We ran DFT-r2SCAN on wz-AlN with a cation-site Y concentration of 8.33% ((0001) film, equibiaxial strain 0%, one SQS realization, cell contents Al₄₄Y₄N₄₈) (remark: not checked against measurements) and found that its static relative permittivity εr normal to c at constant strain is 8.48 and its κ33 (static, fixed strain) is 10.29. We ran DFT-HSE06 on wurtzite Al₀.₇₅Sc₀.₂₅N co-doped with Ca (2.08% of cation sites) and Zr (2.08% of cation sites) (fully relaxed, single Al₃₄Sc₁₂ZrCaN₄₈ SQS) and found that its static relative permittivity εr normal to c at constant strain is 9.16 and its κ33 (static, fixed strain) is 12.30. When silicon-doped wurtzite AlN (6.25% of the cation sites) with 2.08% compensating cation vacancies ((0001) film, equibiaxial strain -2%, one SQS realization, cell contents Al₄₄Si₃N₄₈) is calculated with DFT-PBEsol (remark: not checked against measurements), the static relative permittivity εr normal to c at constant strain is 8.18 and the κ33 (static, fixed strain) is 9.60. We ran DFT-PBEsol on wurtzite Al₀.₆₇Sc₀.₃₃N co-doped with Ca (8.33% of cation sites) and Si (8.33% of cation sites) (fully relaxed, single Al₂₄Sc₁₆Si₄Ca₄N₄₈ SQS) and found that its static relative permittivity εr normal to c at constant strain is 10.66 and its κ33 (static, fixed strain) is 15.06. We ran r2SCAN+rVV10 on wurtzite GaN co-doped with Li (12.5% of cation sites) and Si (25% of cation sites) (fully relaxed, single Ga₃₀Si₁₂Li₆N₄₈ SQS) (remark: not checked against measurements) and found that its static relative permittivity εr normal to c at constant strain is 9.54 and its κ33 (static, fixed strain) is 10.48. When wurtzite AlN co-doped with Mg (16.7% of cation sites) and Ta (8.33% of cation sites) ((0001) film, equibiaxial strain -1%, one SQS realization, cell contents Al₃₆Mg₈Ta₄N₄₈) is calculated with r2SCAN+rVV10 (remark: not checked against measurements), the static relative permittivity εr normal to c at constant strain is 8.34 and the κ33 (static, fixed strain) is 10.04. We ran DFT-PBEsol on wurtzite AlN co-doped with Ga (8.33% of cation sites) and Gd (8.33% of cation sites) (fully relaxed, single Al₄₀Ga₄Gd₄N₄₈ SQS) and found that its static relative permittivity εr normal to c at constant strain is 9.31 and its κ33 (static, fixed strain) is 10.92. We ran DFT-PBEsol on wurtzite AlN co-doped with Ca (8.33% of cation sites) and Si (8.33% of cation sites) ((0001) film, equibiaxial strain -1%, one SQS realization, cell contents Al₄₀Ca₄Si₄N₄₈) (remark: not checked against measurements) and found that its static relative permittivity εr normal to c at constant strain is 8.76 and its κ33 (static, fixed strain) is 10.47.